With r2SCAN meta-GGA, we obtain for CGe4Si2Sn (space group P1) a G_Hill of 64.91 GPa, a Hill Young's modulus EH of 157.0 GPa, an energy of mixing ΔE_mix (reference states: SnGe5Si2 and SnC5Si2, both in space group I-4) of 71.64 meV atom⁻¹, a Voigt-Reuss-Hill Poisson ratio ν_VRH of 0.209, a Vickers hardness (empirical model) of 9.801 GPa and a longitudinal wave velocity of the polycrystalline aggregate of 5.950 km/s.
Calculations on Au3Cu6Zn2 (space group C2/m) with PET-OMat-S (machine-learned potential) yield a G_Hill of 29.54 GPa, a Hill Young's modulus EH of 82.32 GPa, a highest phonon frequency at q = 0 for the cell used in the calculation of 192.6 1/cm, an energy of mixing ΔE_mix (reference states: Au3Cu8 and Au3Zn8, both in space group C2/m) of -31.13 meV atom⁻¹, a Voigt-Reuss-Hill Poisson ratio ν_VRH of 0.393 and a longitudinal wave velocity of the polycrystalline aggregate of 3.755 km/s.
With PET-OMAD-S (machine-learned potential), we obtain for K3Sb2 (space group C2/c) a G_Hill of 7.12 GPa, a Hill Young's modulus EH of 18.50 GPa, a Voigt-Reuss-Hill Poisson ratio ν_VRH of 0.300, a longitudinal wave velocity of the polycrystalline aggregate of 2.793 km/s, a vt (polycrystal) of 1.494 km/s and a Debye temperature (elastic) of 148.3 K.
Calculations on Fe6HfV6W4Zr7 (space group R3m) with MACE-MPA-0 (machine-learned potential) yield a G_Hill of 51.28 GPa, a Hill Young's modulus EH of 138.3 GPa, a highest phonon frequency at q = 0 for the cell used in the calculation of 266.2 1/cm, an energy of mixing ΔE_mix (reference states: Zr4V3Fe3W2 and Hf4V3Fe3W2, both in space group R-3m) of -2.909 meV atom⁻¹, a Voigt-Reuss-Hill Poisson ratio ν_VRH of 0.349 and a longitudinal wave velocity of the polycrystalline aggregate of 4.879 km/s.